| Formula | Symmetry | Method | Result |
|---|---|---|---|
| Rb4CrS4 | P42/nmc | r2SCAN+rVV10 | Rb 4p electron count per atom (filled states) 6.0; band center ε_4p − E_VBM of occupied Rb states -11.06 eV; Cr 3d electron count per atom (filled states) 4.8; band center ε_3d − E_VBM of occupied Cr states -2.54 eV; S 3p electron count per atom (filled states) 5.0; band center ε_3p − E_VBM of occupied S states -2.04 eV |
| PdCd2In | P63/mmc | r²SCAN | In 5p electron count per atom (filled states) 2.7; barycentre of the filled part of the In 5p band referenced to the Fermi energy -3.05 eV |
| WPd2Pt3 | Cmmm | r²SCAN | W 5d electron count per atom (filled states) 4.7; barycentre of the filled part of the W 5d band referenced to the Fermi energy -3.82 eV; Pd 4d electron count per atom (filled states) 9.2; barycentre of the filled part of the Pd 4d band referenced to the Fermi energy -3.29 eV; Pt 5d electron count per atom (filled states) 8.9; barycentre of the filled part of the Pt 5d band referenced to the Fermi energy -3.81 eV |
| Cs2NaGaP2 | Ibam | r2SCAN+rVV10 | Cs 5p electron count per atom (filled states) 5.9; band center ε_5p − E_VBM of occupied Cs states -9.51 eV; Ga 4s electron count per atom (filled states) 1.0; band center ε_4s − E_VBM of occupied Ga states -6.35 eV; Ga 4p electron count per atom (filled states) 1.9; P 3p electron count per atom (filled states) 4.3 |